Crystal & Space group & System & lab value & Theory & Remark & Surface energy [J/m²] \\
\hline
LaCuOS (lanthanum copper oxysulfide) & P4/nmm & (100) face, film 4.0 angstroms in thickness & - & PBEsol+U+D3 & doubtful: it includes the strain energy of another functional's geometry & 1.18 \\
TiAl (titanium aluminide) & P$\bar{3}$m1 & (10$\bar{1}$0) face, film 10.2 angstroms in thickness & - & PET-OMat-S (machine-learned potential) & - & 1.38 \\
MgNi$_{2}$O$_{3}$(10$\bar{1}$0) surface & P$\bar{3}$m1 & film 10.3 angstroms in thickness & - & PW91 & doubtful: it includes the strain energy of another functional's geometry & 2.30 \\
ZrNbCN(110) surface & P4/mmm & film 4.6 angstroms in thickness & - & PET-OMat-S (machine-learned potential) & - & 1.21 \\
HfW(110) surface & Pm$\bar{3}$m & film 14.0 angstroms in thickness & - & LDA & doubtful: it includes the strain energy of another functional's geometry & 2.39 \\
TaNbN$_{2}$(11$\bar{2}$0) surface & P$\bar{6}$m2 & film 8.8 angstroms in thickness & - & PET-OMat-S (machine-learned potential) & - & 2.66 \\
MnP-type nickel monosilicide(100) surface & - & film 5.1 angstroms in thickness & - & WC & doubtful: it includes the strain energy of another functional's geometry & 2.56 \\
CdHgSe2 & P3m1 & (11-20) surface, 6.5 Å film & - & PET-OMAD-S (machine-learned potential) & - & 0.24 \\
InAlSbBi(11$\bar{2}$0) surface & R3m & film 9.2 angstroms in thickness & - & PET-OMat-S (machine-learned potential) & - & 0.36 \\
L10 NiCu(110) surface & P4/mmm & film 7.0 angstroms in thickness & - & PBE & - & 2.15 \\
CdZn3O4 & P3m1 & (11-20) surface, 8.4 Å film & - & MACE-MPA-0 (machine-learned potential) & - & 0.71 \\
ScAl$_{3}$N$_{4}$(11$\bar{2}$0) surface & P3m1 & film 4.8 angstroms in thickness & - & PBEsol & - & 2.00 \\
scheelite-type lead molybdate(001) surface & - & film 12.0 angstroms in thickness & - & PBEsol & - & 0.27 \\
HfWO4 & P21 & (001) surface, 10.4 Å film & - & PET-MAD-S 1.6 (machine-learned potential) & - & 2.31 \\
ZrO$_{2}$ (zirconia) & P4$_{2}$/nmc & (100) face, film 5.4 angstroms in thickness & ZrO2 (tetragonal, P42/nmc): mean surface energy 0.9 J/m² (powder, nanostructure, surface enthalpy, nanocrystalline, area from XRD crystallite size, oxide melt solution calorimetry) & MACE-MPA-0+D3(BJ) (machine-learned potential) & - & 1.85 \\
Nb$_{2}$Cr$_{2}$CN(010) surface & P2$_{1}$/m & film 9.1 angstroms in thickness & - & r2SCAN+rVV10 & doubtful: it includes the strain energy of another functional's geometry & 3.61 \\
Mo3CrN4 & P-6m2 & (11-20) surface, 7.0 Å film & - & LDA & doubtful: it includes the strain energy of another functional's geometry & 2.90 \\
MgZnO$_{2}$(11$\bar{2}$0) surface & R$\bar{3}$m & film 7.6 angstroms in thickness & - & PET-OMAD-S+D3(BJ) (machine-learned potential) & - & 2.45 \\
W$_{2}$Mo$_{3}$(110) surface & C2/m & film 12.6 angstroms in thickness & - & EAM (force field) & - & 2.81 \\
Sc$_{3}$AlN$_{4}$(11$\bar{2}$0) surface & R$\bar{3}$m & film 7.8 angstroms in thickness & - & rev-vdW-DF2 & doubtful: it includes the strain energy of another functional's geometry & 3.00 \\
Mn2Sb & P4/nmm & (100) surface, 7.7 Å film & - & r2SCAN & not the ground state; doubtful: it includes the strain energy of another functional's geometry & 0.87 \\
Al$_{2}$NP(11$\bar{2}$0) surface & P3m1 & film 6.9 angstroms in thickness & - & PW91 & doubtful: it includes the strain energy of another functional's geometry & 0.44 \\
wurtzite mercury telluride(10$\bar{1}$0) surface & - & film 12.0 angstroms in thickness & - & PBE & doubtful: it includes the strain energy of another functional's geometry & 0.07 \\
HfTiSi$_{2}$(100) surface & Pmn2$_{1}$ & film 5.6 angstroms in thickness & - & PET-OMat-S (machine-learned potential) & - & 1.82 \\
Na$_{2}$Au(100) surface & I4/mcm & film 11.1 angstroms in thickness & - & PET-MAD-S 1.6 (machine-learned potential) & - & 0.43 \\
Li$_{4}$BaN$_{2}$(110) surface & I4$_{1}$/amd & film 6.8 angstroms in thickness & - & PBE+D4 & doubtful: it includes the strain energy of another functional's geometry & 1.28 \\
Si$_{2}$CN$_{4}$(100) surface & Aea2 & film 8.3 angstroms in thickness & - & PBEsol & - & 1.33 \\
BePdF$_{6}$(11$\bar{2}$0) surface & R$\bar{3}$ & film 9.6 angstroms in thickness & - & PBE & - & 0.16 \\
TiMoGe$_{2}$Si$_{2}$(100) surface & C2 & film 8.4 angstroms in thickness & - & PBEsol & doubtful: it includes the strain energy of another functional's geometry & 1.76 \\
SnSi2CGe2 & P3m1 & (11-20) surface, 5.7 Å film & - & PBEsol & - & 1.12 \\
Fe$_{4}$Ni(100) surface & C2/m & film 17.5 angstroms in thickness & - & MACE-MPA-0 (machine-learned potential) & - & 2.75 \\
LaAlTe3 & I-4m2 & (100) surface, 8.8 Å film & - & PBEsol & - & 0.37 \\